First-principles data

| crystal | system | theory | remark | result |
|---|---|---|---|---|
| a-InGaZnO (In:Ga:Zn = 1:4:1) | O atom (bonded to 3 Ga; 3.74 Å from the defect) at interstitial H (charge +1; as a hydroxyl; nearest metals Ga at 2.4 Å, Ga at 2.4 Å, Ga at 2.8 Å, Zn at 3.0 Å and Ga at 3.1 Å) | r²SCAN | such values missed their lab check; a learned potential made the glass | ¹⁷O quadrupole coupling constant (C_Q) 5.25 MHz; ηQ 0.34 |
| amorphous oxide of In and Ga in the atomic ratio 1:1 | O atom (bonded to 1 In and 2 Ga; 1.57 Å from the defect) at interstitial H (charge +1; as a hydroxyl; nearest metals Ga at 2.3 Å, Ga at 2.4 Å, Ga at 2.7 Å, Ga at 2.8 Å and In at 2.9 Å) | LAK on r²SCAN geometries | such values missed their lab check; a learned potential made the glass | ¹⁷O quadrupole coupling constant (C_Q) 3.12 MHz |
| amorphous Ga-Zn oxide (Ga:Zn = 2:1) | O atom (bonded to 3 Ga; 3.39 Å from the defect) at interstitial H (charge -1; as a hydroxyl; nearest metals Ga at 2.4 Å, Ga at 2.4 Å, Ga at 2.6 Å, Ga at 2.9 Å and Ga at 3.0 Å) | LAK on r²SCAN geometries | such values missed their lab check; a learned potential made the glass; metals trap two of the electrons; includes a lasting rearrangement of the glass | ¹⁷O quadrupole coupling constant (C_Q) 4.46 MHz |
| amorphous Ga2O3 | O atom (bonded to 3 Ga; 2.75 Å from the defect) at an O vacancy with one H 3.0 Å away (charge -1; as H on metal; the missing O was bonded to 3 Ga; the metals nearest to the vacant site are Ga at 1.5 Å, Ga at 1.8 Å, Ga at 2.3 Å, Ga at 3.2 Å and Ga at 3.5 Å) | LAK on r²SCAN geometries | such values missed their lab check; a learned potential made the glass; metals trap two of the electrons | ¹⁷O quadrupole coupling constant (C_Q) 5.90 MHz |
| amorphous In-Ga-Zn oxide (In:Ga:Zn = 2:3:1) | O atom (bonded to 2 In and 1 Ga at 1.79 to 2.11 Å), defect-free, quenched sample 8 | r²SCAN with semicore states | such values missed their lab check; a learned potential made the glass | ¹⁷O quadrupole coupling constant (C_Q) 5.69 MHz |
| amorphous InGaZnO4 cooled from the melt at 3 K/ps | O atom (bonded to 1 In, 1 Ga and 1 Zn; 3.27 Å from the defect) at an O vacancy holding one H (charge +1; as H on metal; the missing O was bonded to 1 In, 1 Ga and 1 Zn; nearest metals Zn at 1.8 Å, In at 2.0 Å, Ga at 2.5 Å, Ga at 3.3 Å and In at 3.7 Å) | r²SCAN | such values missed their lab check; a learned potential made the glass | ¹⁷O quadrupole coupling constant (C_Q) 5.32 MHz; ηQ 0.26 |
| amorphous oxide of In and Ga in the atomic ratio 1:2 | O atom (bonded to 1 In and 2 Ga; 3.82 Å from the defect) at interstitial H (charge +1; as a hydroxyl; nearest metals Ga at 2.4 Å, In at 2.6 Å, In at 2.7 Å, In at 3.0 Å and Ga at 3.1 Å) | LAK on r²SCAN geometries | such values missed their lab check; a learned potential made the glass | ¹⁷O quadrupole coupling constant (C_Q) 4.87 MHz |
| a-InGaZnO (In:Ga:Zn = 3:2:1) | O atom (bonded to 1 In, 1 Ga and 1 Zn at 1.84 to 2.07 Å), defect-free, melt-quenched sample 6 | r²SCAN with semicore states | such values missed their lab check; a learned potential made the glass | ¹⁷O quadrupole coupling constant (C_Q) 3.79 MHz |